| Crystal | Symmetry | System | Functional | Remark | Result |
|---|---|---|---|---|---|
| orthorhombic Ag₂NiF₄ | Pbam, #55 | - | r2SCAN+U | - | constant-volume specific heat (Cv, 298 K) 0.447 J/(g K) |
| tetragonal MgMn₅O₈ | I-4m2, #119 | - | r2SCAN+U and HSE06 | signs depend on the cell's orientation | piezoelectric strain constant d15 -0.9 pC/N; piezoelectric strain constant d31 0.1 pC/N |
| MgHg2Te3 | Cc | - | r2SCAN+rVV10 and r2SCAN | - | frequency of the strongest IR mode 248 cm-1; integrated IR intensity (strongest peak) 211 km/mol; total integrated IR intensity 1108 km/mol; highest longitudinal-optic (LO) polar mode frequency 263 cm-1 |
| orthorhombic CuCoPtS₄ | Imma, #74 | at a temperature of 300 K | r²SCAN | - | median mean free path of heat carriers 170 nm; median group velocity of heat-carrying phonons 2.9 km s⁻¹; median τph (heat carriers) 55 ps |
| Ca2BiAlO6 | P21/c | - | r²SCAN | - | highest longitudinal-optic (LO) polar mode frequency 694 cm-1 |
| BaMgMnS3 | Cmcm | at 300 K | r²SCAN | - | κL along a 2.0 W m-1 K-1; phonon thermal conductivity along b 1.5 W m-1 K-1; lattice part of the thermal conductivity along c 1.3 W m-1 K-1 |
| monoclinic ordered Cs₀.₅Li₀.₅Cl | C2/c, #15 | at a temperature of 300 K | r2SCAN+rVV10 | - | size of cubic forces relative to harmonic forces in per cent for classical thermal motion 30; percentage share of four-phonon interactions in the scattering of heat-conducting phonons 14; wave-like tunneling share of κL in percent 31 |
| monoclinic CuInAl₄Se₈ | C2, #5 | at a temperature of 300 K | r²SCAN | - | phonon frequency at 50% of cumulative κ_lat (grain size 100 nm) 42 cm-1; phonon frequency at 90% of cumulative κ_lat (grain size 100 nm) 82 cm-1 |
| MgSc2SnO6 | R3 | - | r²SCAN | - | largest electro-optic tensor element rij 4.36 pm/V; maximum electro-optic figure of merit n³r 32.8 pm/V; maximum n³r/ε with ε along the applied field 2.21 pm/V |
| monoclinic Sb₂AsS₂ | C2/m, #12 | - | HSE06 + SOC | - | intrinsic conductivity per unit relaxation time (σ/τ) at room temperature 1.5e-05 ×10¹⁸ per Ω m s; intrinsic conductivity per unit relaxation time (σ/τ) at T = 600 K 0.012 ×10¹⁸ per Ω m s; intrinsic conductivity per unit relaxation time (σ/τ) at T = 900 K 0.14 ×10¹⁸ per Ω m s |
| cubic Mg₃V₂Al₁₈ | Fd-3m, #227 | - | r²SCAN | - | vibrational contribution to the free energy at 50 K 45 meV atom⁻¹; vibrational contribution to the free energy at 100 K 43 meV atom⁻¹; vibrational contribution to the free energy at 200 K 32 meV atom⁻¹; vibrational contribution to the free energy at 298 K 12 meV atom⁻¹; vibrational contribution to the free energy at 600 K -92 meV atom⁻¹; vibrational contribution to the free energy at 1000 K -288 meV atom⁻¹ |
| alpha-triniobium octabromide | - | - | r2SCAN+rVV10 | - | heat of formation -1.12 eV/atom |
| orthorhombic Al₂Sn₂S₅ | Pna2₁, #33 | - | r²SCAN | - | Al–S nearest-neighbor distance 2.23 angstrom; Sn–S nearest-neighbor distance 2.63 angstrom |
| RbUO3Cl | P21/m | at 300 K | r²SCAN | - | median mean free path of heat carriers 2.9 nm; median group velocity of heat-carrying phonons 1.8 km s⁻¹; median τph (heat carriers) 1.8 ps |
| triclinic C₄H₆ClLiO₆ | P-1, #2 | hole carriers | r2SCAN + SOC | The holes are so heavy that they may hop rather than move in bands, which the calculation assumes | peak relaxation-time-normalized power factor at room temperature 3.8 ×10¹⁰ W/(m K² s); peak relaxation-time-normalized power factor at 600 K 3.1 ×10¹⁰ W/(m K² s); peak relaxation-time-normalized power factor at 900 K 2.5 ×10¹⁰ W/(m K² s) |
| tetragonal Ba₃Sn₂ | P4₃2₁2, #96 | at a temperature of 600 K | r²SCAN | - | ω at 50% κph accumulation 25 cm-1; ω at 90% κph accumulation 64 cm-1 |
| trigonal zinc sulfide | P3m1, #156 | - | r²SCAN | signs depend on the cell's orientation | SHG coefficient d33 11.4 pm/V; SHG coefficient d31 -4.99 pm/V; SHG coefficient d22 0.00 pm/V |
| monoclinic CsPdTe | C2/m, #12 | - | r2SCAN+rVV10 | - | vibrational contribution to the free energy at 50 K 14 meV atom⁻¹; vibrational contribution to the free energy at 100 K 4 meV atom⁻¹; vibrational contribution to the free energy at 200 K -32 meV atom⁻¹; vibrational contribution to the free energy at 298 K -79 meV atom⁻¹; vibrational contribution to the free energy at 600 K -269 meV atom⁻¹; vibrational contribution to the free energy at 1000 K -581 meV atom⁻¹ |
| tetragonal Hg₂SnSe₄ | I-4, #82 | at a temperature of 300 K | r2SCAN+rVV10 | - | ω at 50% κph accumulation 21 cm-1; ω at 90% κph accumulation 44 cm-1 |
| monazite samarium phosphate | - | - | r²SCAN | - | vibrational contribution to the free energy at 50 K 88 meV atom⁻¹; vibrational contribution to the free energy at 100 K 86 meV atom⁻¹; vibrational contribution to the free energy at 200 K 78 meV atom⁻¹; vibrational contribution to the free energy at 298 K 63 meV atom⁻¹; vibrational contribution to the free energy at 600 K -14 meV atom⁻¹; vibrational contribution to the free energy at 1000 K -168 meV atom⁻¹ |
| BaCuScTe2Se | Cmcm | - | r2SCAN+rVV10 | - | Ba RMS displacement per axis at 298 K 0.104 angstrom; Cu RMS displacement per axis at 298 K 0.129 angstrom; Sc RMS displacement per axis at 298 K 0.102 angstrom; Te RMS displacement per axis at 298 K 0.094 angstrom; Se RMS displacement per axis at 298 K 0.094 angstrom |
| tetragonal praseodymium oxybromide | P4/nmm, #129 | - | r²SCAN | - | electronic dielectric constant 4.26; phonon contribution to the static permittivity 8.33; refractive index 2.06; birefringence magnitude 0.093; normal-incidence reflectivity from ε∞ 0.121; electronic contribution to the polarizability 8.07 Å³ per formula unit |
| trigonal BaPtGeO₆ | P312, #149 | at a temperature of 600 K | r²SCAN | - | size of cubic forces relative to harmonic forces in per cent for classical thermal motion 21; percentage share of four-phonon interactions in the scattering of heat-conducting phonons 13; wave-like tunneling share of κL in percent 11 |
| rhombohedral SrCo₂(AsO₄)₂ | R-3, #148 | - | r2SCAN+U | - | largest phonon frequency in the Brillouin zone 925 cm-1; highest zone-centre LO frequency 921 cm-1; centroid of the phonon DOS 368 cm-1; ΘD from the first moment of the phonon DOS 706 K; width of the largest phonon bandgap 241 cm-1; zero-point energy 68.5 meV atom⁻¹ |